DFT results

According to vdW-DF3-opt1, VKBr5Cl (Imm2, No. 44) (remark: doubtful: the cell and its end members may not have kept one structure) has a mixing enthalpy with respect to F-43m KVCl6 and F-43m KVBr6 of -11.49 meV per atom.